Calculated properties

Formula, Space group, Case, Functional, Remark, Result, observed
BaYPt4, F-43m, -, DFT-r2SCAN, -, shear modulus μ 46 GPa; elastic modulus 125 GPa, -
Rb2BeH4, Pnma, (011) surface, DFT-r2SCAN, -, surface energy σ 0.3 J/m2, -
tetragonal Co2MgCa2Si2, I4/mmm, -, r2SCAN+rVV10, -, surface energy weighted by Wulff facet area fractions 1.21 J/m2; percentage area of the main crystallographic form in the equilibrium habit 32 %; Wulff shape flatness 1.69; elongation of the Wulff shape 1; sphericity of the Wulff shape 0.91; nanoparticle formation energy (size 5 nm) -0.240 eV per atom, -
monoclinic Ru8Ag8O27, Pm, -, DFT-r2SCAN, -, magnetic moment 0.0 Bohr magnetons per atom, -
trigonal ReCrTlO8, P-3, -, DFT-HSE06, -, calculated smallest direct gap 3.37 eV; calculated band-gap energy (incl. SOC) 3.37 eV, -
tetragonal BeBa5B2N6, P4/mmm, -, HSE06 with spin-orbit coupling, -, calculated E_g 2.7 eV, -
triclinic Zr9Hf3O23, P1, neutral Zr vacancy defect (Vac_Zr), DFT-r2SCAN, -, ΔM_tot per vacancy 0.00 μB, -
TaWTcC2N, Amm2, -, DFT-r2SCAN, -, formation energy -0.4 eV per atom, -
tetragonal AgLiKSbS4, I-4, (001) facet, r2SCAN+rVV10, -, surface energy σ 0.4 J/m2, -
Nd3TaN4, C2/c, (221) surface, DFT-r2SCAN, "on (221), with the saddle 0.33 eV below the gas", r²SCAN barrier height E_b for dissociative chemisorption of gaseous NH3 0.00 eV, -
chalcopyrite-type ZnGeP2, -, -, DFT-HSE06, -, calculated E_g 1.9 eV, band gap 2.2 eV
NiIrGa2, P21, -, r2SCAN+rVV10, -, formation energy -0.4 eV per atom, -
hexagonal FeB, P-6m2, (11-21) facet, RPBE, -, O adsorption energy (RPBE) -1.08 eV, -
cubic Ru4Nd3Ge13, Pm-3n, compare: mixture, RPBE against the same mixture relaxed again, -, RPBE formation energy with respect to the mixture of competing phases 46 meV/atom, -
trigonal Al3Sr4Ba2Sb3O18, P-3m1, -, DFT-r2SCAN, -, volume 12 Å³/atom, -
Ag3AuIn2(SO4)6, C2/m, -, r2SCANh, -, volume 14 Å³/atom, -